[r²SCAN molecular dynamics] bare TiN(111), ending in Ti, recoil ejection of N from the surface, kick along the outward normal to the N atom, which has 6 N-Ti bonds to the surface and lies 1.14 Å below the highest atom, 0.93 nm² cell at 0 K, one trajectory after a recoil of 9.892 eV: perpendicular kinetic energy E⊥ of N at 38.97 fs = 2.24 eV, perpendicular kinetic energy E⊥ of N at 47.83 fs = 1.44 eV, perpendicular kinetic energy E⊥ of N at 61.23 fs = 0.92 eV, perpendicular kinetic energy E⊥ of N at 77.44 fs = 0.66 eV